At the EV93 level, Cd replacing Li in LiThNSe (space group R-3m, #166) (on 1 of 8 sublattice sites) shows a largest local spin magnetic moment μ_spin of 0.076 μ_B.
At the HSE12s level, PdCuSn (space group I4/mmm, #139) shows an electronic density of states near the Fermi level (within about 0.4 eV) of 0.281 states/eV per atom.
At the rMS-RPBEl level, Ga replacing Sn in Al2SnO5 (space group Cmcm, #63) (on 1 of 6 sublattice sites) shows a total spin magnetic moment of the cell of 1 μ_B and a largest local spin magnetic moment μ_spin of 0.213 μ_B.
According to PBEsol, V (space group Im-3m) has an electronic density of states near the Fermi level (within about 0.4 eV) of 1.579 states/eV per atom.
According to LDA, As replacing Te in ZnGaAlSe3Te (space group P1, #1) (on 1 of 5 sublattice sites) (remark: doubtful: it includes the strain energy of another functional's geometry) has a ΔE_sub of 1.28 eV.
At the OFR2 level, Pt3AuSb8 (space group R-3) shows an electronic density of states near the Fermi level (within about 0.4 eV) of 0.307 states/eV per atom.
According to HSE06, Se replacing Br (next to 3 Pb) in a sheet of CaPb2Br6 (on 1 of 18 sublattice sites) has an E_vac − E_CBM of 6.18 eV.
At the PET-MAD-S 1.6+D3(BJ) (machine-learned potential) level, a neutral Ga antisite on the As site (site 1 of 6) in Ga6AlAs6Sb (space group R3m, #160) (42-atom simulation cell, with respect to the elemental phases) shows an energy of formation of 1.89 eV.
According to r2SCAN+rVV10, a (100) slab of FePt3Ga (space group C2/c, #15) (film 8.7 angstroms in thickness) has a magnetic moment per atom of 0.77 μB/atom.
According to r2SCAN+rVV10, Pd replacing Ni (site 2 of 2) in Ni2Cu2Al3 (space group R3m, #160) (doped with 25% palladium) has an electronic density of states near the Fermi level (within about 0.4 eV) of 0.466 states/eV per atom.
At the r2SCAN level, a neutral Rh antisite on the La site in LaYRh4Si4 (space group P4/mmm, #123) (40-atom supercell) shows an electronic density of states near the Fermi level (within about 0.4 eV) of 0.411 states/eV per atom.
According to optPBE-vdW, a (100) slab of RhCo2 (space group P4/nmm, #129) (film 10.3 angstroms in thickness) has an E_vac − EF of 4.69 eV.
According to SevenNet-0 (machine-learned potential), the (110) surface of NbNiCuAl (space group F-43m) (4.2 Å film) has a surface energy σ of 1.59 J/m2.
According to r2SCAN, neutral interstitial N in Ni3N (space group P6_322, #182) (supercell of 24 atoms, under nitrogen-rich conditions) has an energy of formation of 1.53 eV.
At the PBEsol level, a neutral In antisite on the Pt site in Y2Pt2In3 (space group C2/m, #12) (28-atom simulation cell, with respect to the elemental phases) shows an energy of formation of 1.81 eV.
According to HSE06, a neutral Sr interstitial in Sr2Cu6As5 (space group I4/mmm) (26-atom cell) has an electronic density of states near the Fermi level (within about 0.4 eV) of 0.113 states/eV per atom.